Calculated properties

hydrogen interstitial defect in a-In-Mg-O, In/Mg = 5/1, E_F = E_CBM, μ = ½E(H2) / DD-PBE0 (remark: a learned potential made the glass; not checked against measurements) / sample-to-sample standard deviation of E_form at the most favourable site, charge state +1 0.17 eV / inter-sample SD of ΔE_f at the energetically preferred site in the -1 charge state (only the hydride included in the -1 state) 0.13 eV
an O vacancy in amorphous In-Ga-Zn oxide (In:Ga:Zn = 5:1:3), Fermi level at the conduction band minimum, against ½O2 / HISS (remark: a learned potential made the glass; not checked against measurements) / sample-to-sample standard deviation of E_form at the most favourable site, charge state +2 0.26 eV
hydrogen interstitial defect in a-In-W-O, In/W = 14/1, E_F = E_CBM, μ = ½E(H2) / DFT-HSE06 (remark: a learned potential made the glass; not checked against measurements; single trapped electrons weren't searched, and may be lower in hybrids) / sample-to-sample standard deviation of E_form at the most favourable site, charge state +1 0.17 eV / inter-sample SD of ΔE_f at the energetically preferred site in the -1 charge state (only the hydride included in the -1 state) 0.18 eV